Computed values

HSE run on ordered K1.5Na0.5Mo0.5W0.5O4 (space group #156), +0.5% uniaxial strain along [11-20] (remark: without LO-TO splitting) finished: top zone-centre optical mode = 978 cm^-1
GGA-PBEsol run on ZrPd2Au (space group #139) (remark: without LO-TO splitting) finished: top zone-centre optical mode = 182 cm^-1
GGA-PBEsol run on Mg2NiZn3 (space group #166) (remark: without LO-TO splitting) finished: top zone-centre optical mode = 304 cm^-1
GGA-PBEsol run on BeZn4S3Se2 (space group #160) (remark: without LO-TO splitting) finished: top zone-centre optical mode = 590 cm^-1
PET-OMat-S+D3(BJ) (machine-learned potential) run on SbS2 (space group #5), on the lattice of AsS2 (remark: doubtful; without LO-TO splitting) finished: top zone-centre optical mode = 488 cm^-1
CHGNet 0.3.0 (machine-learned potential) run on CdIr2Sn2 (space group #164), +3% biaxial strain in the (0001) plane, other dimensions held (remark: without LO-TO splitting) finished: top zone-centre optical mode = 95 cm^-1
vdW-DF3-opt1 run on Ag3Ga (space group #221) (remark: without LO-TO splitting) finished: top zone-centre optical mode = 168 cm^-1
DFT-LDA run on Na2TlPSe4 (space group #121), at 4 GPa (remark: without LO-TO splitting) finished: top zone-centre optical mode = 425 cm^-1
BEEF-vdW run on BaPdH2 (space group #166) (remark: without LO-TO splitting) finished: top zone-centre optical mode = 1713 cm^-1
AM05 run on Ba2MgSeO6 (space group Fm-3m) (remark: without LO-TO splitting) finished: top zone-centre optical mode = 667 cm^-1
PET-OMat-S (machine-learned potential) run on W5AlN6 (space group P3m1) (remark: without LO-TO splitting) finished: top zone-centre optical mode = 893 cm^-1
PET-OMAD-S (machine-learned potential) run on LiVTe2 (space group P63/mmc), +2% biaxial strain in the (0001) plane (remark: without LO-TO splitting) finished: top zone-centre optical mode = 299 cm^-1